| Compound | Symmetry | System | Method | Density of states within about 0.4 eV of the Fermi level [states/eV per atom] |
|---|---|---|---|---|
| ScZrNi4Al2 | P-6m2 | Ga substituting for Al, 12.5% Ga | vdW-DF-C09 | 0.645 |